Simulation summary

Calculations on Ir4PdAuZn6 (I4/mmm) (+1% uniaxial deformation along [001]) with HSEsol yield a computed energy band gap of 0.00 eV.
Calculations on BaSr3Au2O4I2 (Cm) with PBEsol (remark: doubtful) yield an electron effective mass m* of 0.59 m₀.